Relaxed structures from a DFT study of these cases:
- an O vacancy with added H near the interface of Al2O3 on Ga-terminated GaAs(001)
- an O vacancy near the interface of Al2O3 on Ga-terminated GaAs(001)

They can include metastable forms and reference structures, such as a clean host or a free molecule. Learned potentials proposed many of the starting structures, and made any amorphous part.

A periodic cell (Al56As48Ga56H3O94, net moment 1 μB), relaxed in r2SCAN:
257
Lattice="11.3358 0 0 0 11.3358 0 -0.0466 0.1965 31.2178" pbc="T T T"
Ga 8.666 8.704 0.171
Ga 2.571 8.827 0.242
Ga 8.166 2.751 0.273
O 1.748 4.105 0.26
Ga 5.795 5.507 0.338
Ga 0.129 11.262 0.32
Ga 5.271 0.477 0.502
Ga 2.869 2.912 0.993
As 9.82 4.295 1.388
As 1.264 7.155 1.478
As 7.068 7.269 1.488
As 4.106 10.057 1.706
As 9.898 10.062 1.744
As 1.342 1.338 1.913
As 6.971 1.46 1.882
As 4.375 4.444 1.967
Ga 8.464 5.741 2.921
Ga 11.226 2.966 2.995
Ga 2.698 5.845 3.044
Ga 5.614 8.606 3.006
Ga 11.3 8.535 3.056
Ga 8.454 0.043 3.204
Ga 5.707 2.965 3.339
Ga 2.787 11.348 3.296
As 9.855 7.123 4.444
As 9.855 1.56 4.506
As 1.334 4.347 4.451
As 4.172 7.225 4.461
As 7.004 9.954 4.532
As 4.207 1.504 4.612
As 7.144 4.432 4.569
As 1.329 9.922 4.582
Ga 11.266 0.095 5.912
Ga 2.743 2.942 5.939
Ga 11.273 5.746 5.904
Ga 5.599 5.799 5.895
Ga 8.45 8.53 5.911
Ga 5.629 0.072 5.983
Ga 8.484 2.949 5.973
Ga 2.793 8.572 5.971
As 4.199 4.36 7.315
As 1.36 7.151 7.344
As 9.86 9.991 7.311
As 1.346 1.493 7.35
As 7.05 1.518 7.355
As 9.892 4.344 7.375
As 7.016 7.163 7.358
As 4.197 9.996 7.376
Ga 8.468 0.078 8.742
Ga 2.771 0.073 8.777
Ga 5.603 2.931 8.751
Ga 11.274 2.904 8.782
Ga 8.438 5.737 8.772
Ga 2.787 5.752 8.754
Ga 5.616 8.588 8.786
Ga 11.294 8.6 8.753
As 1.382 4.319 10.143
As 9.872 7.171 10.146
As 4.206 1.489 10.159
As 9.86 1.473 10.196
As 7.021 4.322 10.199
As 4.173 7.184 10.187
As 1.361 10.002 10.221
As 7.06 10.012 10.155
Ga 11.311 5.753 11.534
Ga 5.647 0.078 11.569
Ga 2.758 2.881 11.554
Ga 8.414 2.859 11.619
Ga 5.599 5.777 11.588
Ga 8.475 8.595 11.564
Ga 11.289 0.1 11.654
Ga 2.772 8.575 11.666
As 4.151 4.314 12.921
As 9.908 4.306 12.908
As 1.329 7.114 13.044
As 7.021 7.236 12.964
As 4.252 10.035 13.008
As 9.885 9.963 13.034
As 6.999 1.445 13.084
As 1.376 1.54 13.062
Ga 8.501 5.769 14.209
Ga 2.857 0.119 14.43
Ga 5.487 2.927 14.384
Ga 2.741 5.62 14.413
Ga 11.296 3.024 14.469
Ga 5.638 8.634 14.479
Ga 11.292 8.568 14.5
Ga 8.453 11.312 14.476
As 7.05 4.379 15.54
As 4.211 7.056 15.678
As 9.924 1.451 15.788
As 9.813 7.026 15.821
As 1.626 9.871 15.798
As 4.079 1.648 15.962
As 1.286 4.429 16.03
As 7.072 9.967 16.054
Ga 8.26 2.833 16.869
Ga 0.273 0.127 16.965
Ga 5.708 5.734 17.018
Ga 5.773 0.398 17.182
Ga 8.162 8.02 17.297
Ga 2.899 8.181 17.422
Ga 0.201 6.271 17.539
Ga 2.32 2.735 17.571
O 6.978 1.761 17.863
H 4.999 4.724 18.003
O 6.672 7.1 17.953
O 1.257 1.236 18.202
O 8.693 3.664 18.443
O 11.135 10.367 18.404
O 4.405 8.434 18.601
Al 11.01 8.657 18.737
O 4.757 11.224 18.659
O 11.287 4.997 18.948
O 9.287 8.088 18.872
O 2.781 3.851 19.036
H 1.892 7.262 19.412
O 2.239 10.029 19.421
Al 7.532 2.418 19.475
Al 5.832 7.633 19.53
Al 1.083 11.304 19.592
Al 10.007 3.84 19.67
Al 3.925 9.756 19.723
Al 5.215 0.771 20.066
O 6.383 3.769 20.073
Al 4.379 4.05 20.063
Al 1.347 4.597 20.122
O 4.896 6.018 20.189
O 1.887 6.709 20.235
O 6.92 0.751 20.299
O 9.109 2.303 20.319
O 0.295 3.107 20.435
O 7.316 6.884 20.426
O 11.267 8.565 20.536
O 6.14 9.293 20.462
Al 8.826 7.717 20.59
O 4.348 2.221 20.674
Al 7.24 5.172 20.812
O 10.876 11.292 20.765
O 9.056 4.894 20.863
O 1.846 0.888 21.073
Al 3.52 6.669 21.091
O 3.879 8.407 21.107
O 8.74 9.369 21.187
Al 7.338 10.512 21.212
O 4.319 10.99 21.165
O 3.014 4.731 21.268
Al 9.724 1.137 21.371
Al 0.469 7.1 21.441
O 0.354 5.324 21.617
Al 10.417 9.803 21.576
Al 3.422 1.128 21.784
Al 0.888 2.172 21.762
O 9.893 7.118 22.041
O 8.541 0.268 22.234
Al 5.035 9.289 22.19
Al 10.007 5.242 22.386
O 6.755 5.197 22.53
O 10.747 1.799 22.678
O 2.115 2.817 22.869
O 3.529 6.581 22.93
O 6.464 10.337 22.857
O 1.038 7.694 23.009
O 6.033 7.875 23.029
Al 2.931 4.518 23.053
O 6.667 2.12 23.265
O 9.032 3.85 23.318
Al 5.397 6.193 23.338
O 10.762 9.707 23.31
O 3.979 0.867 23.441
Al 7.24 3.794 23.515
O 4.595 4.401 23.611
O 3.714 9.427 23.554
Al 7.647 0.357 23.766
Al 2.628 7.962 23.806
Al 10.622 7.621 23.853
Al 9.836 2.457 24.041
O 10.652 5.817 24.013
Al 7.116 8.889 24.072
O 1.494 0.709 24.295
Al 5.324 1.63 24.27
Al 3.078 10.908 24.439
Al 0.377 10.689 24.462
Al 1.536 2.604 24.647
O 2.002 4.492 24.598
O 8.24 10.2 24.576
O 8.789 7.816 24.674
O 8.744 1.4 24.861
O 11.152 3.096 24.99
O 1.761 9.685 24.986
O 5.295 6.293 25.086
O 6.405 0.511 25.215
O 6.804 4.216 25.157
Al 4.99 4.464 25.403
Al 10.883 4.822 25.412
O 4.655 2.659 25.507
O 2.325 7.209 25.483
Al 9.472 9.397 25.513
O 11.017 8.178 25.58
O 6.101 8.969 25.616
O 10.613 10.785 25.825
O 3.974 11.401 25.929
Al 2.244 5.495 26.056
Al 1.328 8.486 26.238
O 9.389 5.147 26.325
Al 5.85 7.348 26.343
Al 7.781 1.161 26.434
O 2.026 2.324 26.396
Al 5.639 10.536 26.374
Al 8.961 7.105 26.51
Al 3.698 1.734 26.608
Al 7.598 4.582 26.714
O 3.756 4.877 26.657
O 0.617 5.263 26.765
O 7.335 6.516 26.812
O 7.92 2.795 27.046
O 8.865 8.917 27.1
O 4.613 7.246 27.589
Al 10.54 11.102 27.556
O 6.68 11.499 27.616
O 9.075 0.695 27.805
Al 0.861 2.313 27.794
O 6.051 4.539 27.803
O 2.087 9.039 27.753
O 4.822 9.851 27.849
O 0.701 0.567 28.027
O 10.674 3.175 28
O 9.94 6.928 28.004
Al 10.404 5.189 28.111
O 4.352 1.685 28.22
Al 4.51 5.551 28.271
Al 9.012 2.667 28.437
Al 3.741 8.548 28.393
O 11.007 9.707 28.505
O 8.628 4.529 28.75
Al 9.653 8.559 28.774
Al 4.829 11.321 28.784
Al 1.423 10.365 28.926
O 1.864 2.852 29.135
O 3.019 5.41 29.106
Al 7.694 11.463 29.226
Al 6.951 4.867 29.297
O 3.021 11.305 29.3
Al 3.142 1.732 29.544
O 0.098 5.355 29.595
O 5.679 6.039 29.74
O 8.426 9.848 29.715
Al 1.715 4.594 29.804
O 8.284 1.856 29.881
O 3.508 8.492 30.069
O 6.012 11.455 30.091
H 10.773 0.961 30.398
O 9.787 7.735 30.475
O 1.169 10.146 30.707
O 6.905 4.228 30.929
O 3.953 1.984 31.061
Ga 10.858 6.27 31.152

A periodic cell (Al56As48Ga56H3O94, charge +1), relaxed in r2SCAN:
257
Lattice="11.3358 0 0 0 11.3358 0 -0.0466 0.1965 31.2178" pbc="T T T"
Ga 8.662 8.706 0.172
Ga 2.564 8.824 0.242
Ga 8.166 2.743 0.265
O 1.743 4.098 0.272
Ga 5.796 5.496 0.342
Ga 0.123 11.255 0.324
Ga 5.271 0.472 0.503
Ga 2.868 2.906 0.999
As 9.823 4.284 1.385
As 1.268 7.143 1.479
As 7.073 7.257 1.49
As 4.11 10.045 1.705
As 9.902 10.05 1.751
As 1.347 1.323 1.915
As 6.979 1.448 1.879
As 4.381 4.431 1.974
Ga 8.47 5.725 2.916
Ga 11.23 2.952 2.988
Ga 2.702 5.832 3.041
Ga 5.617 8.591 3
Ga 11.307 8.52 3.054
Ga 8.459 0.03 3.203
Ga 5.717 2.949 3.336
Ga 2.795 11.333 3.294
As 1.344 4.324 4.448
As 9.867 7.101 4.444
As 9.867 1.54 4.507
As 4.182 7.205 4.462
As 7.014 9.933 4.531
As 4.221 1.484 4.612
As 7.156 4.411 4.569
As 1.342 9.903 4.581
Ga 11.28 0.072 5.905
Ga 2.756 2.921 5.931
Ga 11.287 5.719 5.896
Ga 5.612 5.777 5.887
Ga 8.462 8.507 5.902
Ga 5.643 0.048 5.977
Ga 8.496 2.926 5.968
Ga 2.806 8.552 5.966
As 1.365 1.465 7.348
As 4.218 4.332 7.314
As 1.379 7.121 7.34
As 9.879 9.961 7.308
As 7.069 1.489 7.354
As 9.908 4.316 7.374
As 7.034 7.134 7.355
As 4.218 9.967 7.376
Ga 5.621 2.898 8.742
Ga 2.816 5.732 8.743
Ga 11.304 8.555 8.74
Ga 8.489 11.382 8.731
Ga 11.294 2.873 8.77
Ga 8.453 5.703 8.763
Ga 5.644 8.561 8.778
Ga 2.792 11.38 8.766
As 1.404 4.299 10.126
As 4.237 1.448 10.159
As 9.883 1.437 10.192
As 7.042 4.284 10.2
As 4.218 7.149 10.192
As 9.876 7.136 10.155
As 1.387 9.947 10.199
As 7.093 9.976 10.157
Ga 2.787 2.863 11.513
Ga -0.011 5.712 11.514
Ga 8.429 2.814 11.61
Ga 5.644 5.743 11.596
Ga 2.817 8.55 11.646
Ga 8.482 8.553 11.582
Ga 5.686 11.373 11.566
Ga 11.306 11.362 11.61
As 4.188 4.269 12.912
As 9.932 4.259 12.905
As 1.417 1.465 12.972
As 1.35 7.087 13.015
As 7.043 7.201 13.027
As 9.904 9.919 13.047
As 4.299 9.994 13.016
As 7.034 1.395 13.1
Ga 8.546 5.716 14.231
Ga 2.779 5.62 14.345
Ga 2.91 0.13 14.381
Ga 11.269 2.82 14.352
Ga 5.54 2.899 14.38
Ga 0.088 8.613 14.472
Ga 5.606 8.572 14.548
Ga 8.472 11.249 14.507
As 7.081 4.359 15.56
As 9.95 1.364 15.83
As 1.4 4.136 15.836
As 4.145 6.991 15.767
As 9.874 7.066 15.831
As 1.737 9.895 15.758
As 4.153 1.618 15.963
As 7.082 9.904 16.11
Ga 8.293 2.794 16.872
Ga 0.373 11.416 16.984
Ga 11.291 5.538 17.083
Ga 5.692 5.66 17.055
Ga 5.808 0.377 17.238
Ga 8.133 7.936 17.332
Ga 2.804 8.05 17.505
Ga 2.444 2.712 17.594
O 7.021 1.751 17.874
H 5.019 4.606 17.999
O 6.626 7.053 17.985
O 1.338 1.278 18.189
O 8.746 3.684 18.41
O 0.052 10.355 18.473
O 4.349 8.463 18.587
H 9.84 6.856 18.744
O 4.732 11.278 18.699
O 11.177 5.168 18.875
O 9.291 7.632 18.947
O 2.778 3.939 18.98
Al 1.007 8.956 19.055
Al 7.517 2.442 19.496
Al 5.743 7.633 19.548
Al 1.088 0.168 19.643
O 2.255 10.109 19.621
Al 9.976 3.902 19.702
Al 4.036 9.794 19.772
Al 5.185 0.833 20.121
O 6.38 3.799 20.052
Al 4.334 4.098 20.068
Al 1.354 4.798 20.096
O 4.82 6.016 20.145
O 6.898 0.798 20.306
O 0.299 3.229 20.32
O 1.835 6.67 20.263
O 9.08 2.381 20.366
O 6.071 9.372 20.392
O 7.19 6.946 20.511
O 0.077 8.61 20.564
O 4.325 2.287 20.688
Al 8.762 7.659 20.684
O 10.867 11.364 20.738
O 9 5.007 20.84
Al 7.17 5.209 20.822
O 8.749 9.392 20.997
O 1.824 1.05 21.052
Al 3.429 6.689 21.054
O 3.918 8.412 21.105
Al 7.329 10.529 21.176
O 4.278 11.063 21.203
O 2.997 4.702 21.282
Al 9.711 1.177 21.379
Al 0.526 7.097 21.441
Al 10.429 9.817 21.482
O 0.251 5.323 21.617
Al 0.866 2.356 21.717
Al 3.379 1.234 21.837
O 9.869 7.188 22.064
O 8.542 0.255 22.21
Al 5.02 9.295 22.249
Al 9.948 5.293 22.409
O 6.705 5.211 22.533
O 10.739 1.917 22.627
O 6.472 10.337 22.827
O 2.123 2.837 22.877
O 3.511 6.59 22.921
O 1.028 7.682 23.042
O 6.022 7.892 23.049
Al 2.931 4.553 23.071
O 10.753 9.734 23.241
O 6.644 2.132 23.257
O 8.989 3.889 23.297
Al 5.361 6.211 23.356
O 3.958 0.9 23.471
Al 7.199 3.811 23.518
O 4.582 4.413 23.642
O 3.699 9.438 23.568
Al 7.64 0.362 23.749
Al 10.62 7.658 23.841
Al 2.612 7.966 23.829
Al 9.815 2.506 24.025
O 10.61 5.853 24.022
Al 7.123 8.88 24.105
O 1.466 0.722 24.283
Al 5.319 1.644 24.292
Al 0.351 10.693 24.432
Al 3.054 10.928 24.453
Al 1.515 2.615 24.649
O 1.974 4.519 24.6
O 8.236 10.213 24.569
O 8.755 7.834 24.682
O 8.739 1.419 24.827
O 11.133 3.125 24.979
O 1.739 9.699 24.98
O 5.274 6.312 25.102
O 6.404 0.512 25.205
O 6.797 4.238 25.161
Al 4.986 4.478 25.435
Al 10.876 4.852 25.412
O 4.667 2.671 25.537
O 2.311 7.226 25.503
Al 9.453 9.409 25.53
O 10.996 8.209 25.568
O 6.095 8.98 25.63
O 10.599 10.797 25.809
O 3.964 11.413 25.937
Al 2.229 5.51 26.069
Al 1.307 8.508 26.244
O 9.379 5.162 26.325
Al 7.782 1.166 26.42
O 2.016 2.336 26.392
Al 5.839 7.36 26.362
Al 5.632 10.549 26.383
Al 8.945 7.111 26.518
Al 3.689 1.747 26.619
Al 7.595 4.589 26.721
O 3.736 4.885 26.669
O 0.602 5.281 26.772
O 7.322 6.524 26.826
O 7.917 2.8 27.03
O 8.848 8.924 27.108
Al 10.541 11.115 27.543
O 4.601 7.252 27.603
O 6.683 11.505 27.608
O 9.076 0.706 27.789
Al 0.855 2.322 27.797
O 6.033 4.541 27.797
O 2.077 9.054 27.755
O 4.811 9.86 27.853
O 0.699 0.576 28.024
O 10.667 3.184 27.997
O 9.936 6.938 28.005
Al 10.397 5.197 28.112
O 4.338 1.685 28.231
Al 4.493 5.557 28.283
Al 9.006 2.668 28.424
Al 3.728 8.557 28.395
O 10.998 9.717 28.494
O 8.611 4.531 28.736
Al 9.646 8.569 28.776
Al 4.806 11.321 28.797
Al 1.411 10.371 28.93
O 1.856 2.857 29.141
O 3.003 5.42 29.118
Al 7.684 11.465 29.22
Al 6.936 4.86 29.294
O 3.006 11.308 29.318
Al 3.129 1.736 29.556
O 0.086 5.354 29.602
O 5.666 6.028 29.746
O 8.423 9.854 29.719
Al 1.704 4.596 29.816
O 8.28 1.856 29.871
O 3.504 8.497 30.072
O 6.005 11.455 30.088
H 10.766 0.961 30.409
O 9.785 7.74 30.478
O 1.155 10.135 30.708
O 6.904 4.221 30.928
O 3.951 1.98 31.069
Ga 10.85 6.273 31.154

A periodic cell (Al56As48Ga56H3O94, charge +1), relaxed in r2SCAN:
257
Lattice="11.3358 0 0 0 11.3358 0 -0.0466 0.1965 31.2178" pbc="T T T"
Ga 8.666 8.692 0.168
Ga 2.572 8.816 0.244
Ga 8.162 2.738 0.269
O 1.734 4.085 0.261
Ga 5.791 5.498 0.331
Ga 0.129 11.249 0.32
Ga 5.267 0.467 0.503
Ga 2.862 2.9 0.995
As 9.816 4.285 1.39
As 1.259 7.145 1.481
As 7.062 7.26 1.49
As 4.101 10.049 1.713
As 9.894 10.052 1.747
As 1.335 1.326 1.92
As 6.966 1.454 1.885
As 4.369 4.438 1.965
Ga 8.457 5.732 2.918
Ga 11.218 2.957 2.994
Ga 2.691 5.836 3.043
Ga 5.607 8.597 3.006
Ga 11.293 8.525 3.055
Ga 8.448 0.034 3.203
Ga 5.7 2.96 3.337
Ga 2.781 11.339 3.301
As 9.847 7.114 4.449
As 9.845 1.553 4.514
As 1.325 4.339 4.455
As 4.161 7.218 4.47
As 6.996 9.948 4.537
As 4.201 1.499 4.618
As 7.135 4.426 4.575
As 1.32 9.914 4.59
Ga 11.256 0.088 5.913
Ga 2.734 2.937 5.938
Ga 11.263 5.737 5.904
Ga 5.588 5.792 5.895
Ga 8.44 8.522 5.909
Ga 5.621 0.066 5.984
Ga 8.473 2.942 5.976
Ga 2.782 8.567 5.979
As 4.187 4.355 7.325
As 9.847 9.985 7.319
As 1.336 1.489 7.357
As 7.039 1.513 7.367
As 9.878 4.339 7.386
As 1.345 7.143 7.357
As 7.004 7.158 7.365
As 4.188 9.996 7.389
Ga 8.456 0.07 8.745
Ga 2.761 0.079 8.782
Ga 5.589 2.926 8.756
Ga 11.263 2.896 8.782
Ga 8.42 5.731 8.775
Ga 2.779 5.751 8.758
Ga 5.608 8.584 8.789
Ga 11.271 8.588 8.756
As 4.19 1.496 10.185
As 9.85 1.464 10.207
As 1.365 4.321 10.151
As 7.001 4.32 10.214
As 4.17 7.181 10.201
As 9.834 7.175 10.17
As 1.351 9.989 10.217
As 7.046 10.011 10.173
Ga 11.283 5.749 11.525
Ga 5.633 0.078 11.58
Ga 11.28 0.073 11.638
Ga 8.393 2.848 11.613
Ga 2.749 2.908 11.567
Ga 5.59 5.777 11.607
Ga 8.433 8.593 11.597
Ga 2.77 8.585 11.66
As 9.886 4.299 12.907
As 1.375 1.509 13.04
As 4.132 4.344 12.966
As 1.32 7.111 13.032
As 6.974 7.245 13.03
As 4.254 10.02 13.035
As 6.984 1.444 13.099
As 9.869 9.962 13.059
Ga 8.457 5.734 14.208
Ga 2.906 0.165 14.417
Ga 5.482 2.936 14.391
Ga 11.261 2.949 14.404
Ga 2.742 5.702 14.445
Ga 11.302 8.549 14.471
Ga 8.416 11.298 14.493
Ga 5.547 8.597 14.581
As 6.983 4.43 15.569
As 9.857 1.48 15.789
As 9.768 7.056 15.805
As 1.554 9.979 15.762
As 1.33 4.277 15.94
As 4.009 7.165 15.905
As 4.113 1.647 15.991
As 7.06 9.954 16.094
Ga 8.23 2.9 16.882
Ga 0.208 0.211 16.972
Ga 5.623 5.78 17.065
Ga 5.823 0.426 17.232
Ga 11.276 5.799 17.243
Ga 8.154 8.03 17.351
Ga 2.377 2.719 17.609
Ga 2.935 8.855 17.564
O 7.008 1.794 17.88
H 0.604 7.601 17.92
H 5.013 4.695 18.026
O 6.669 7.103 17.974
O 1.284 1.23 18.186
O 8.723 3.714 18.439
O 11.198 10.379 18.406
O 4.456 8.524 18.594
O 4.801 11.295 18.705
Al 11.017 8.7 18.818
O 11.22 5.095 18.921
O 9.357 8.023 18.876
O 2.808 3.902 18.99
O 2.392 9.999 19.167
Al 7.546 2.445 19.499
Al 1.142 11.282 19.549
Al 5.832 7.63 19.554
Al 10.023 3.868 19.689
Al 4.099 9.801 19.817
Al 5.214 0.85 20.132
O 6.396 3.797 20.067
Al 4.378 4.085 20.065
Al 1.385 4.768 20.113
O 4.882 6.078 20.163
O 1.863 6.638 20.231
O 6.926 0.793 20.327
O 9.139 2.312 20.298
O 0.347 3.18 20.332
O 7.319 6.913 20.435
O 6.096 9.34 20.444
Al 8.85 7.701 20.616
O -0.021 8.61 20.57
O 4.343 2.282 20.707
O 10.899 11.285 20.745
Al 7.249 5.193 20.82
O 9.052 4.917 20.862
O 1.866 0.882 20.988
Al 3.448 6.713 21.024
O 3.877 8.457 21.122
O 8.74 9.383 21.128
Al 7.338 10.531 21.217
O 4.295 11.059 21.191
Al 9.747 1.134 21.348
O 3.063 4.695 21.259
Al 0.568 7.086 21.401
O 0.315 5.306 21.631
Al 10.409 9.817 21.595
Al 0.906 2.213 21.651
Al 3.382 1.224 21.845
O 9.893 7.143 22.045
O 8.578 0.259 22.229
Al 5.042 9.273 22.268
Al 10.003 5.263 22.398
O 6.76 5.207 22.526
O 10.78 1.855 22.606
O 2.187 2.736 22.793
O 3.549 6.58 22.895
O 6.478 10.342 22.851
Al 2.981 4.492 23.022
O 1.056 7.691 23.004
O 6.054 7.876 23.034
O 6.68 2.113 23.265
O 9.03 3.855 23.308
Al 5.391 6.192 23.329
O 10.771 9.705 23.317
O 3.996 0.858 23.469
Al 7.238 3.796 23.515
O 4.627 4.388 23.61
O 3.73 9.408 23.589
Al 7.671 0.349 23.767
Al 10.655 7.622 23.836
Al 2.645 7.929 23.803
Al 9.852 2.457 24
O 10.651 5.824 24.021
Al 7.156 8.856 24.101
O 1.5 0.693 24.275
Al 5.349 1.616 24.288
O 2.035 4.439 24.547
Al 0.391 10.672 24.48
Al 3.092 10.898 24.462
Al 1.551 2.573 24.615
O 8.265 10.189 24.566
O 8.783 7.807 24.681
O 8.775 1.396 24.841
O 11.169 3.087 24.951
O 1.775 9.684 25.011
O 5.294 6.293 25.079
O 6.436 0.497 25.218
O 6.817 4.218 25.157
Al 5.006 4.458 25.407
Al 10.869 4.804 25.403
O 4.683 2.652 25.518
O 2.325 7.181 25.467
Al 9.49 9.385 25.52
O 11.029 8.179 25.568
O 6.12 8.958 25.624
O 10.62 10.78 25.832
O 3.997 11.395 25.943
Al 2.246 5.458 26.016
Al 1.341 8.464 26.241
O 9.389 5.132 26.326
Al 5.852 7.337 26.348
Al 7.804 1.149 26.43
O 2.035 2.307 26.376
Al 5.658 10.524 26.387
Al 8.959 7.092 26.511
Al 3.712 1.732 26.612
O 3.755 4.863 26.646
Al 7.604 4.568 26.718
O 0.629 5.232 26.734
O 7.336 6.504 26.819
O 7.928 2.782 27.04
O 8.873 8.905 27.102
O 4.61 7.231 27.588
Al 10.551 11.094 27.563
O 6.695 11.488 27.619
O 9.088 0.69 27.805
Al 0.87 2.302 27.78
O 6.05 4.524 27.799
O 2.095 9.017 27.759
O 4.835 9.835 27.858
O 0.714 0.556 28.026
O 10.68 3.164 27.989
O 9.953 6.914 27.996
Al 10.405 5.171 28.106
O 4.355 1.673 28.228
Al 4.509 5.535 28.267
Al 9.019 2.652 28.433
Al 3.749 8.533 28.401
O 11.014 9.696 28.509
O 8.629 4.514 28.746
Al 9.662 8.546 28.772
Al 4.828 11.307 28.79
Al 1.43 10.35 28.927
O 1.866 2.839 29.128
O 3.034 5.382 29.122
Al 7.695 11.452 29.23
Al 6.951 4.855 29.294
O 3.025 11.289 29.307
Al 3.14 1.718 29.546
O 0.102 5.342 29.589
O 5.685 6.032 29.735
O 8.431 9.839 29.717
Al 1.717 4.575 29.804
O 8.288 1.846 29.881
O 3.516 8.478 30.079
O 6.013 11.445 30.096
H 10.773 0.951 30.401
O 9.786 7.72 30.474
O 1.171 10.134 30.711
O 6.903 4.218 30.928
O 3.944 1.969 31.068
Ga 10.858 6.254 31.146
